{"compound": "TiF3 adsorbed on N/Ti-terminated TiN(100)", "method": "RPBE//rev-vdW-DF2", "remark": "the same calculation in rev-vdW-DF2 missed its lab check", "adsorption energy, with more negative values meaning stronger binding [eV]": -1.50, "reaction energy of formation from solid titanium, gaseous HF and gaseous H2 [eV]": -4.87}